Task: estimate the r²SCAN+SOC result for tetragonal Pd₃MnLa₂P₄ (P4̄m2, no. 115) (remark: not the ground state).
Answer: density of electronic states g(E) within roughly 0.2 eV on either side of the Fermi level 0.324 states/eV per atom, largest atomic spin magnetic moment 3.772 Bohr magnetons and maximum absolute local orbital moment 0.008 Bohr magnetons